HgScAu2Si2 [P-6m2], +4.5% biaxial strain in the (0001) plane
functional: HSE
calculated E<sub>gap</sub>: 0.00 eV

Sn<sub>4</sub>Pb [I4/m]
functional: r²SCAN
cell volume per atom: 28.2 A^3/atom